Simulation summary

Mo-Pt compound MoPt₃ (space group Pmmm), Ni dopant on a Pt site (Ni_Pt) (next to 4 Mo and 8 Pt), x_Ni = 16.7% / MN15-L / electronic density of states near the Fermi level (within about 0.4 eV): 0.808 states/eV per atom
La₅SbSi₂ (space group Fmmm), Ga dopant on a Si site (Ga_Si), 1 of 8 replaced / r2SCAN / electronic density of states near the Fermi level (within about 0.4 eV): 1.078 states/eV per atom
Nb-Ag-Ga compound NbAgGa₂ (space group P4/mmm) / PBEsol / electronic density of states near the Fermi level (within about 0.4 eV): 0.328 states/eV per atom
Mg₁₄SbSi (space group P-6m2) / PBEsol / electronic density of states near the Fermi level (within about 0.4 eV): 0.370 states/eV per atom